Q: What does GGA-PBEsol give for CoHfW (space group Fmmm) (+1.5% biaxial strain in the (100) plane)?
A: The atomic volume is 15.4 A^3/atom.